{"formula": "tetragonal AsCa₄OSb", "sg": "#107", "xc": "r²SCAN", "refractive indices for light polarised (across c)": 2.713, "refractive indices for light polarised (along c)": 2.639}
{"formula": "Ge3Si13", "sg": "P1", "xc": "r²SCAN", "refractive indices for light polarised (at θ = 77° from z and φ = 165° from x)": 3.494, "refractive indices for light polarised (at θ = 39° from z and φ = 58° from x)": 3.494, "refractive indices for light polarised (at θ = 54° from z and φ = −96° from x)": 3.495}
{"formula": "orthorhombic MgP₂Sr₂", "sg": "#36", "xc": "r²SCAN", "refractive indices for light polarised (along a)": 2.635, "refractive indices for light polarised (along b)": 2.588, "refractive indices for light polarised (along c)": 2.642}
{"formula": "KP", "sg": "P212121", "xc": "r²SCAN", "refractive indices for light polarised (along a)": 2.798, "refractive indices for light polarised (along b)": 2.162, "refractive indices for light polarised (along c)": 2.151}